Calculated properties

hexagonal La2O3 (P-3m1), Al on La's site next to a vacancy of O, charge +1, spin 1/2, on the O site with 6 La at a mean 2.73 Å, about Cs symmetry, nucleus: La with 6 O at 2.34 to 2.70 Å, with the most spin by r2SCAN on HSE06 geometries => Voronoi atomic spin population ρ 0.181 electrons
gas-phase dissociative electron attachment e⁻ + Ge(OH)(OtBu) → Ge(OH)⁻ + OtBu by CCSD(T)//ωB97X-D3(BJ) (remark: not checked against measurements) => thermodynamic threshold energy at 0 K 3.54 eV
the reaction Rh(cod)(Cp)* → Rh(cyclo[CH2CH2CHCHCH2CHCHCH])(Cp)* + H* on Rh(211) precovered with 1.1 (Cp) per nm², 1.78 nm² cell, cod: 1,5-cyclooctadiene by RPBE//rev-vdW-DF2 => E_TS relative to the gas-phase reactant 1.96 eV, ΔE_TS relative to the clean surface (gas-phase reference for both) 1.25 eV
Mn substituting for Si at the Σ9 (221)[1-10] symmetric tilt grain boundary of fluorite CoSi2, 2.36 solute atoms per nm² by PBEsol + Landauer transport (remark: the same calculation in r2SCAN missed its lab check on pure metals' clean boundaries; what a magnetic solute adds depends strongly on the functional; may not be converged) => ΔRA relative to the clean boundary 0.84 fΩ m², resistance-area product 2.74 fΩ m², average reflection probability R 69.2 %, Landauer–Büttiker conductance per unit area 0.2527 ×10¹⁵ S/m²
*CH3NC(CH3)O + *O → *CH3C(O)NCH2 + *OH on Cu(111) by harmonic transition-state theory on rev-vdW-DF2 (remark: this method missed its lab check on barriers) => base-10 logarithm of the per-site forward rate constant in s⁻¹ at 200 °C and unit coverages 2.9, base-10 logarithm of the per-site forward rate constant in s⁻¹ at 300 °C and unit coverages 4.6, base-10 logarithm of the per-site forward rate constant in s⁻¹ at 400 °C and unit coverages 5.7, log10 of the reverse rate constant in s⁻¹ at 300 °C, per site at unit coverages 6.2
lone lead adatom on suspended monolayer 1H-WSe2 with one W and three of its coordinating Se atoms missing, cut from the upper surface, where it lands from above, in a periodic sheet of 77 atoms by HSE06+rVV10 on r2SCAN+rVV10 geometries => HOMO level, with the atom-side vacuum level as zero -4.87 eV, absolute LUMO level on the vacuum scale, atom side -4.18 eV
a-InGaZnO4 (low density, 4.75 g/cc), Zn atom (neighbours O at 1.86, 1.88 and 1.91 Å; nearest metal Ga at 3.06 Å; 4.64 Å from the defect) at an O vacancy with two H 3.0 Å away (charge +1; as H2; the missing O was bonded to 1 Ga and 2 Zn; the metals nearest to the vacant site are Ga at 1.8 Å, Zn at 2.6 Å, Zn at 2.8 Å, In at 3.1 Å and Ga at 3.7 Å) by r2SCAN (remark: not checked against measurements; a learned potential made the glass; the structure isn't a minimum in HSE06; the isotropic part lacks core polarization; this form is never the stable one in HSE06) => a_iso(⁶⁷Zn) 20.1 MHz, principal ⁶⁷Zn HFCC (smallest in magnitude) 19.2 MHz, ⁶⁷Zn hyperfine tensor eigenvalue of second-largest magnitude 20.0 MHz, largest-magnitude ⁶⁷Zn A-tensor principal component 21.3 MHz
amorphous In-Ga-Zn oxide (In:Ga:Zn = 1:1:4), O atom (neighbours Zn at 1.94 Å (which has 4 O), Zn at 1.98 Å (4 O), Zn at 2.01 Å (4 O), Zn at 2.17 Å (5 O); 2.06 Å from the defect) at an O vacancy (charge +2; the missing O was bonded to 4 Zn; nearest metals Zn at 1.9 Å, Zn at 2.0 Å, Zn at 2.2 Å, Zn at 2.5 Å and Zn at 3.4 Å), 1 eV broadening, energy scale calibrated to ZnO's measured peak by LAK with a full core hole on r2SCAN geometries (remark: such values missed their lab check; a learned potential made the glass; includes a lasting rearrangement of the glass) => oxygen K-edge XAS onset (0.25 Mb cross-section threshold) 531.44 eV, O K-edge XAS centroid (528–548 eV) 538.60 eV, E_peak (O K-edge XAS, peak 1 of 2) 535.2 eV, position of the 2nd of 2 oxygen K-edge absorption peaks 543.7 eV
fluorinated anatase TiO2(101) bearing F at 5.2 terminal and 5.2 bridging sites per nm², I atom (bonded to Ti of the surface) of reacted SiH2I2 (split into FH2ISi (with F from the slab, with no bond to the surface) and I (on Ti)), coverage 0.86 per nm² by r2SCAN ΔSCF on r2SCAN+rVV10 geometries (remark: its lab check passed, but had no case like this; other products may be lower) => I 3d5/2 BE (vs. E_vac of the adsorbate-free surface, one-point calibration to experiment) 625.65 eV
the reaction SiBrCl2* → SiBrCl* + Cl* on Si-terminated Mo5Si3(110) by harmonic transition-state theory on r2SCAN+rVV10//rev-vdW-DF2 (remark: the same calculation in rev-vdW-DF2 missed its lab check on barriers) => 200 °C forward rate constant, log10(k/s⁻¹) 9.4, 300 °C forward rate constant, log10(k/s⁻¹) 10.0, 400 °C forward rate constant, log10(k/s⁻¹) 10.5, log10 of the reverse rate constant in s⁻¹ at 300 °C, per site at unit coverages 2.0
aqueous-phase HF attack that cleaves the Hf–O bond of the Hf-silicate model cluster Hf(OSiH3)2(OH)-OSiH3, 3 further explicit waters, etchant at 1 mol/L, a path on which the metal first binds the new group by ωB97M-V/C-PCM//B3LYP-D4 (remark: this method missed its lab check; the change with temperature is unreliable; the metal has fewer neighbors than in many solids, so may react far more easily than its film; the metal may hold too few waters; ωB97M-V's barriers on metals are below measured ones; forms with a further bridge, which can be much lower, were left out) => common logarithm of the transition-state theory (TST) rate per bond per second in 1 molar etchant at 80 °C 3.5
transition state of the gas-phase abstraction Rh(MeCp)(chd) + Cl → Rh(cyclo[CH2CHCHCHCHCH])(MeCp) + HCl, doublet path; chd: 1,3-cyclohexadiene by ωB97X-D3(BJ) => imaginary frequency magnitude 803 1/cm, Hirshfeld charge of the first reactant fragment 0.40 e, net unpaired spin population on the atoms from the first reactant 0.86